Ge/Si(001)-2×1 with its top layer made of Ge and nothing else adsorbed, reaction Ga(C2H5)2* → GaC2H5* + H* + C2H4(g) (β-hydride elimination; the group's β H atom goes to a surface Ge atom that is three or more bonds from its site) at the two atoms of one dimer (Ge-Ga(C2H5)2 and Ge-H), 2.36 nm² cell / r2SCAN+rVV10 (remark: the surface rearranged as it relaxed) / final length of the H-Ge bond formed in the reaction: 1.54 Å